Computed values

* Zr4GeSb7 (No. 6): DFT (r2SCAN) worst-axis ρ0λ 165 ×10⁻¹⁶ Ω m²
* TcPaSiH2 (No. 63): DFT (r2SCAN) worst-axis ρ0λ 34.1 ×10⁻¹⁶ Ω m²
* Zr2HfScN (No. 123): DFT (r2SCAN) worst-axis ρ0λ 18.6 ×10⁻¹⁶ Ω m²
* Sn5AgMg6 (No. 65): DFT (r2SCAN) worst-axis ρ0λ 16.2 ×10⁻¹⁶ Ω m²
* TiPd14Sn (P4/mmm): DFT (r2SCAN) worst-axis ρ0λ 13.6 ×10⁻¹⁶ Ω m²
* NiTiH3 (No. 63): DFT (r2SCAN) worst-axis ρ0λ 14.7 ×10⁻¹⁶ Ω m²
* Sn3GaPt2Sr2 (No. 8): DFT (r2SCAN) worst-axis ρ0λ 24.0 ×10⁻¹⁶ Ω m²
* TiNi2ZnAl4 (I4/mmm): DFT (r2SCAN) worst-axis ρ0λ 21.1 ×10⁻¹⁶ Ω m²